Crystal  System  Functional  Remark  Cu 2p3/2 binding energy (referenced to the Fermi level, calibrated to one measured line) [eV]  ΔEB(Cu 2p3/2) relative to the substrate line [eV]  Cu 2p3/2 XPS shift due to initial-state effects, measured from the substrate's own peak [eV]  Final-state relaxation term in BE(Cu 2p3/2) − BE(substrate Cu 2p3/2) [eV]
pristine Cu(111)  surface Cu atom (bonded to 9 Cu, and to Ge of the adsorbate; level with the adsorbate-free surface's top heavy atom) beside reacted Ge2H6 (split into Ge2H5 (on Cu) and H (on Cu)), coverage 1.14 per nm²  r2SCAN ΔSCF on r2SCAN+rVV10 geometries  its lab check passed, but had no case like this; other products may be lower  932.74  -0.06  -0.13  0.07